| Compound | Space group | Theory | Average interband contribution to Im(ε) in the 800–2500 nm range |
|---|---|---|---|
| Y2Fe5B4 | Fmmm | r2SCAN meta-GGA | 31 |